[r2SCAN] Au8 Cu1 Pt2 in C2/m: colour CIELAB (L*) = 81, colour CIELAB (a*) = 0.00, colour CIELAB (b*) = 5, colour CIELAB (C*) = 5
[r2SCAN] Al1 O1 Sc3 in Pm-3m: colour CIELAB (L*) = 81, colour CIELAB (a*) = -3, colour CIELAB (b*) = 3, colour CIELAB (C*) = 4
[r2SCAN] Cu1 P2 Sr1 in Cmcm: colour CIELAB (L*) = 71, colour CIELAB (a*) = 6, colour CIELAB (b*) = 11, colour CIELAB (C*) = 12
[r²SCAN+rVV10] Sr2Rh3CuBi4 in P-4m2: colour CIELAB (L*) = 73, colour CIELAB (a*) = 0.00, colour CIELAB (b*) = 17, colour CIELAB (C*) = 17
[r2SCAN] Pd2 Pt3 W1 in P2/m: colour CIELAB (L*) = 86, colour CIELAB (a*) = 0.00, colour CIELAB (b*) = 1, colour CIELAB (C*) = 1
[r2SCAN] Ca2 Mg2 Pd15 in R-3m: colour CIELAB (L*) = 81, colour CIELAB (a*) = 1, colour CIELAB (b*) = 6, colour CIELAB (C*) = 6
[r²SCAN+rVV10] Ac4Bi2N2S in C2/m: colour CIELAB (L*) = 64, colour CIELAB (a*) = -1, colour CIELAB (b*) = -4, colour CIELAB (C*) = 4
[r2SCAN] Ca1 Cu1 Ga1 Y1 in F-43m: colour CIELAB (L*) = 73, colour CIELAB (a*) = 1, colour CIELAB (b*) = -4, colour CIELAB (C*) = 4
[r2SCAN] In1 La8 Zn2 in C2/m: colour CIELAB (L*) = 85, colour CIELAB (a*) = -1, colour CIELAB (b*) = 1, colour CIELAB (C*) = 2
[r2SCAN] Cu1 Pt6 W1 in P4/mmm: colour CIELAB (L*) = 87, colour CIELAB (a*) = 0.00, colour CIELAB (b*) = 4, colour CIELAB (C*) = 4
[r²SCAN+rVV10] NbPtTe5 in Cmcm: colour CIELAB (L*) = 72, colour CIELAB (a*) = -2, colour CIELAB (b*) = 1, colour CIELAB (C*) = 2
[r²SCAN+rVV10] Pd3 Sn1 Te1 in Pmmn: colour CIELAB (L*) = 83, colour CIELAB (a*) = -1, colour CIELAB (b*) = 10, colour CIELAB (C*) = 10
[r2SCAN] Al1 Ir2 La1 Zr1 in I-4m2: colour CIELAB (L*) = 75, colour CIELAB (a*) = -1, colour CIELAB (b*) = 0.00, colour CIELAB (C*) = 1
[r2SCAN] Ca1 Rh2 Sn1 in Fm-3m: colour CIELAB (L*) = 74, colour CIELAB (a*) = -3, colour CIELAB (b*) = -6, colour CIELAB (C*) = 7
[r2SCAN] La3 Ni2 Pt1 Rh6 in R-3m: colour CIELAB (L*) = 82, colour CIELAB (a*) = 3, colour CIELAB (b*) = 4, colour CIELAB (C*) = 5
[r2SCAN] Ba1 Cu5 In1 in I-4m2: colour CIELAB (L*) = 80, colour CIELAB (a*) = 8, colour CIELAB (b*) = 6, colour CIELAB (C*) = 10